DFT results

We ran HSE06 on V_O defect in the interface region of a-SiO2 on a-InGaZnO4 (0.7 Å from interface 2 on the amorphous InGaZnO4 side) (remark: one site in one model; shallow levels aren't counted; a lower structure may be missing) and found that its stable charge across the gap of amorphous InGaZnO4 is 2 e.